Mg₂SSe (P3m1, #156)
functional: PBE0@PBE
theoretical smallest direct gap: 4.409 eV

Co₃InSnS₂ (R3̄m, #166)
functional: GW (G0W0 from PBE)
theoretical smallest direct gap: 0.617 eV